DFT results

Formula & Space group & System & Functional & Result \\
\hline
tetragonal Ac₂HfN₂S₂ & I4/mmm, No. 139 & -1.5% uniaxial deformation along [001] & r2SCAN meta-GGA & hole effective mass m_h* harmonically averaged over directions 0.384 m₀; strain-induced change in total energy 2.473 meV/atom; σ (uniaxial, tension positive) -2.582 GPa \\
triclinic C₉H₇P₃ & P1̄, No. 2 & cell parameters taken from C₉H₇As₃ & HSE06+D3(BJ) & calculated minimum direct band gap 1.633 eV \\
trigonal S₄Se₆Zr₅ & P3m1, No. 156 & - & r2SCAN+D3(BJ) & ΔE_f -1.69 eV/atom \\
KBiNb2O6 & I-42m & - & DFT-LDA & ΔE_f -2.51 eV/atom \\